Simulation summary

## non-crystalline HfO2 with 6.7 surface OH groups per square nanometer, HfCl4 adsorbed on a full inhibitor layer of pinacolborane (bound by HBpin + H* → BC6H12O2* + H2; 3.3 per nm²), lateral cell area: 1.19 nm²
rev-vdW-DF2//r2SCAN+rVV10 results
remark: not checked against measurements; one patch of a glass that a learned potential made
non-dissociative adsorption energy (negative if bound): -0.39 eV

## amorphous Si3N4 with 4.3 NH2 and 4.3 NH per nm², reaction Mo(CO)6 → Mo(CO)5* + CO at a full inhibitor layer of octylphosphonic acid (bound by OctPO3H2 + NH2* → PC8H18O3* + NH3; 4.3 per nm²), 1.16 nm² cell
ωB97M-V//r2SCAN+rVV10 results
remark: not checked against measurements; from a constrained structure, not a true saddle; its edge-sharing tetrahedra may be unusually reactive; one patch of a glass that a learned potential made; other bonds change too; the slab has a lower form
apparent activation energy relative to the separated reactants: 7.74 eV
surface reaction barrier starting from the adsorbed state: 8.28 eV
transition-state energy difference between the inhibited and uninhibited surfaces (inhibited − uninhibited, each at its best site): 7.18 eV

## bare Cu(111), reaction Ru(chd)(CO)3 → Ru(chd)(CO)2* + CO* (Ru(chd)(CO)3 = tricarbonyl(1,3-cyclohexadiene)ruthenium) at a full inhibitor layer of 3-hexyne (bound by hexyne → C6H9* + ½ H2; 2.7 per nm²), 1.48 nm² cell
r2SCAN+rVV10 results
remark: not checked against measurements
apparent activation energy relative to the separated reactants: 1.09 eV
surface reaction barrier starting from the adsorbed state: 1.62 eV
transition-state energy difference between the inhibited and uninhibited surfaces (inhibited − uninhibited, each at its best site): 2.14 eV
E(adsorbed products) − E(separated reactants): 0.07 eV

## bare W(110), reaction [C4H9S]* + Mo(cht)(CO)3 → [C4H9S]Mo(cht)(CO)2* + CO (Mo(cht)(CO)3 = tricarbonyl(cycloheptatriene)molybdenum) at a full inhibitor layer of butanethiol (bound by BuSH → C4H9S* + ½ H2; 6.1 per nm²), 1.48 nm² cell
r2SCAN+rVV10 results
remark: not checked against measurements; from a constrained structure, not a true saddle
apparent activation energy relative to the separated reactants: 7.48 eV

## non-crystalline SiO2 with 4.1 surface OH groups per square nanometer, H2O adsorbed on a full inhibitor layer of CF3COOH (bound by CF3COOH + OH* → C2O2F3* + H2O; 3.4 per nm²), lateral cell area: 1.45 nm²
transition-state theory on r2SCAN+rVV10 results
remark: this method missed its lab check on layers' densities and losses; one patch of a glass that a learned potential made; the slab has a lower form
kB T² d ln k_des/dT for molecular desorption at 250 °C: 0.51 eV
log10(A_des / s⁻¹) for molecular desorption at 250 °C: 15.9
base-10 logarithm of the rate constant for desorption of the intact molecule in s⁻¹ at 150 °C: 9.8
base-10 logarithm of the rate constant for desorption of the intact molecule in s⁻¹ at 250 °C: 11.0
base-10 logarithm of the rate constant for desorption of the intact molecule in s⁻¹ at 350 °C: 11.8
base-10 logarithm of the rate constant for desorption of the intact molecule in s⁻¹ at 450 °C: 12.3

## TiN(111) with a full monolayer of O at the next-layer N lattice sites and 1/3 ML H bonded to O, HfCl4 adsorbed on a full inhibitor layer of 3-hexyne (bound by hexyne + H* → C6H11*; 3.1 per nm²), less one molecule per cell,, 1.62 nm² periodic slab, gas held at 10 Pa
transition-state theory on rev-vdW-DF2//r2SCAN+rVV10 results
remark: not checked against measurements; with estimated vibrations
log₁₀ of the equilibrium fractional surface coverage of the undissociated molecule at 250 °C, reactions excluded: -9.1

## bare Ru(0001) surface, reaction HfCp(NMe2)3 → Hf(C5H5)(NMe2)2* + NMe2* (HfCp(NMe2)3 = (cyclopentadienyl)tris(dimethylamido)hafnium) at a full inhibitor layer of butyl(dimethylamino)dimethylsilane (bound by SiMe2(nBu)(NMe2) → SiC8H20N* + ½ H2; 1.9 per nm²), 1.57 nm² periodic slab, gas held at 10 Pa
transition-state theory on r2SCAN+rVV10 results
remark: not checked against measurements; the inhibitors move aside, over an unknown barrier; with estimated vibrations
log10 of the prefactor of the reaction from the adsorbed state in s⁻¹ at 250 °C: 8.4
log k (base 10, k in s⁻¹) for the surface reaction from the adsorbed state at 250 °C: -16.3

## amorphous MoO3 surface bearing 4.1 OH groups per square nanometer, a model of the native oxide on Mo metal, reaction Ru(EtCp)2 → C14H17Ru* + H* (by C-H scission; Ru(EtCp)2 = bis(ethylcyclopentadienyl)ruthenium) at a full inhibitor layer of bis(dimethylamino)dimethylsilane (bound by SiMe2(NMe2)2 + H* → SiC4H12N* + C2H7N; 2.0 per nm²), 1.46 nm² periodic slab, gas held at 10 Pa
transition-state theory on r2SCAN+rVV10 results
remark: not checked against measurements; a structure isn't fully relaxed; from a constrained structure, not a true saddle; one patch of a glass that a learned potential made; with estimated vibrations
activation energy of the reaction from the adsorbed state, from the local Arrhenius slope at 250 °C: 1.84 eV
log10 of the prefactor of the reaction from the adsorbed state in s⁻¹ at 250 °C: 13.6
log k (base 10, k in s⁻¹) for the surface reaction from the adsorbed state at 250 °C: -4.1
log10 of the reverse rate constant in s⁻¹ at 250 °C: -0.3
log₁₀ of the forward reaction rate per surface site (s⁻¹) at 250 °C, back reaction ignored: -12.0

## disordered RuO2 layer on Ru(0001), with 3.8 OH per nm² (a model of ruthenium's native oxide), reaction MoCl5 → MoCl4* + Cl* at a full inhibitor layer of aniline (bound by aniline + OH* → C6H6N* + H2O; 3.8 per nm²), less one molecule per cell,, 1.57 nm² cell
r2SCAN+rVV10 results
remark: not checked against measurements; from a constrained structure, not a true saddle; its electronic state is in doubt; one patch of a glass that a learned potential made
apparent activation energy relative to the separated reactants: -2.19 eV
transition-state energy difference between the inhibited and uninhibited surfaces (inhibited − uninhibited, each at its best site): 0.06 eV

## amorphous Ta2O5 with 4.7 OH per nm², reaction C2H5O* + H2 → EtOH + H* at a full inhibitor layer of ethanol (bound by EtOH + OH* → C2H5O* + H2O; 4.7 per nm²), 1.27 nm² cell, gas at 10 Pa
transition-state theory on optB88-vdW//r2SCAN+rVV10 results
remark: r2SCAN+rVV10 missed its lab check on layers' densities and losses; a higher saddle may lie on the way; an unconfirmed saddle; one patch of a glass that a learned potential made; the loss may only thin the layer; the slab has a lower form; with estimated vibrations
log10(net TOF / s⁻¹) at 150 °C, without competing reactions: -17.2
log10(net TOF / s⁻¹) at 250 °C, without competing reactions: -12.5
log10(net TOF / s⁻¹) at 350 °C, without competing reactions: -9.4
log10(net TOF / s⁻¹) at 450 °C, without competing reactions: -7.2

## amorphous Al2O3 with 7.2 OH per nm², reaction O-H* + Ru(C6H6)(chd) → O-Ru(C6H6)(chd·H)* (Ru(C6H6)(chd) = (benzene)(1,3-cyclohexadiene)ruthenium), 1.11 nm² cell
r2SCAN+rVV10 results
remark: not checked against measurements; one patch of a glass that a learned potential made; other bonds change too; the slab has a lower form
energy of the adsorbed products relative to the separated reactants, with surface annealing: -1.16 eV

## clean C54-TiSi2(001) surface, reaction Hf(NMe2)4 → C8H23HfN4* + H* (by C-H scission; Hf(NMe2)4 = tetrakis(dimethylamido)hafnium) at a full inhibitor layer of acetic acid (bound by AcOH → C2H3O2* + H*; 3.2 per nm²), less one molecule per cell,, 1.57 nm² periodic slab, gas held at 10 Pa
transition-state theory on rev-vdW-DF2//r2SCAN+rVV10 results
remark: not checked against measurements; assumes that the H is carried off; the slab has a lower form; with estimated vibrations
log10(net TOF / s⁻¹) at 150 °C, without competing reactions: -4.2
log10(net TOF / s⁻¹) at 250 °C, without competing reactions: -2.6
log10(net TOF / s⁻¹) at 350 °C, without competing reactions: -3.3